Simulation summary

With HSE, we obtain for Rh4CoSi2 in R-3m (spins up-up-down) a maximum site-projected spin moment of 2.233 Bohr magnetons.
Calculations on C6H8Cl6Cu2N4 in P-1 (-2.4% biaxial strain in the (001) plane, other dimensions held) with HSE06+D3(BJ) (remark: not the ground state) yield a maximum site-projected spin moment of 0.636 Bohr magnetons.
With GGA-PBEsol, we obtain for Sr2NiSO6 in I4/m a maximum site-projected spin moment of 1.523 Bohr magnetons.
With HSE, we obtain for VCoSb in F-43m (spins parallel) a maximum site-projected spin moment of 2.011 Bohr magnetons.
With r²SCAN, we obtain for CuZrF6 in P21/c a maximum site-projected spin moment of 0.789 Bohr magnetons.
With PBEsol+SOC, we obtain for EuCuSF in P4/nmm a maximum site-projected spin moment of 6.579 Bohr magnetons and a maximum absolute site-resolved orbital moment m_orb of 0.113 Bohr magnetons.
Calculations on Co2NiSiO4 in Fmm2 with OFR2 yield a maximum site-projected spin moment of 2.340 Bohr magnetons.
Calculations on GdNbO4 in I41/a (+2.4% biaxial strain in the (001) plane) with r²SCAN yield a maximum site-projected spin moment of 6.752 Bohr magnetons.
Calculations on MgMn2O3 in C2/m with r²SCAN yield a maximum site-projected spin moment of 4.530 Bohr magnetons.
With HSE, we obtain for CoCr2TiSe6 in R3 (remark: doubtful: the run may have ended in a false, metastable or unconverged electronic or spin state) a maximum site-projected spin moment of 3.128 Bohr magnetons.
Calculations on CeLuK2F8 in P4/mmm with HSE yield a maximum site-projected spin moment of 0.974 Bohr magnetons.
With rVV10, we obtain for Cr2CdC in Cm (spins up-up-down) (remark: doubtful) a maximum site-projected spin moment of 0.060 Bohr magnetons.
Calculations on ScCoC in P42/mmc (spins alternating (110) planes) with r²SCAN (remark: doubtful) yield a maximum site-projected spin moment of 1.250 Bohr magnetons.
Calculations on CeBr3 in Cmcm with rev-vdW-DF2 yield a maximum site-projected spin moment of 0.986 Bohr magnetons.
Calculations on LiMnN in Pmn21 (on the lattice of LiFeN) with HSE yield a maximum site-projected spin moment of 1.240 Bohr magnetons.
Calculations on AcCuTeO6 in P312 with r²SCAN yield a maximum site-projected spin moment of 0.963 Bohr magnetons.